Calculated properties

IrAgZn2 in No. 123 was studied in r2SCAN, where its Fermi-level density of states g(E_F) in the presence of SOC equals 0.26 per eV per atom.
Ba5OSe4 in I4 was studied in r2SCAN+rVV10, where its effective mass of electrons in the (001) plane equals 0.50 m₀ and its electron effective mass along c equals 0.82 m₀.